With transition-state theory on HSE06-D3(BJ)//r2SCAN+rVV10, we obtain for the etch step (*O)2SiF2 + F(g) → (*O)SiF3 + *O• (F• breaking the Si-O back bond, from the Si side) on α-quartz SiO2(0001) with 9.7 F per nm² (1.44 nm² cell) (remark: this method missed its lab check on barriers; semilocal DFT tends to lower or remove radicals' barriers) a log10 of the pseudo-first-order rate constant in s⁻¹ per free site, from the gas at 1 Torr and 25 °C of -5.7, a log10 of the pseudo-first-order rate constant in s⁻¹ per free site, from the gas at 1 Torr and 250 °C of -1.7 and a log10 of the pseudo-first-order rate constant in s⁻¹ per free site, from the gas at 1 Torr and 600 °C of 0.6.